compound; space group; system; functional; remark; work function Φ [eV]
WCo3(100) surface; #139; 3.6 Å film; r²SCAN; doubtful; 4.48
MnFeAl2(100) surface; #119; 7.2 Å film; GGA-PBEsol; -; 4.51
BaAg5Ga2(010) surface; #71; 7.5 Å film; GGA-PBEsol; -; 3.69
MgPd3P; -; slab model of the (010) surface, about 8 Å thick (on the ordered crystal's own axes); HSE; -; 4.52